Simulation summary

## (010) fergusonite yttrium niobate surface (space group C2/c), d_slab = 16.4 Å
HSE06@PBE results
ionization potential: 8.32 eV